Calculated properties

Crystal	Symmetry	Method	Pugh ratio (K/G)	Longitudinal sound velocity [km/s]	v_t [km/s]	Average acoustic velocity [km/s]	Θ_D [K]	Theoretical minimum κ_L [W/(m K)]
gadolinium pyrosilicate (Gd2Si2O7)	#14	r2SCAN	2.10	5.48	2.96	3.30	431	1.2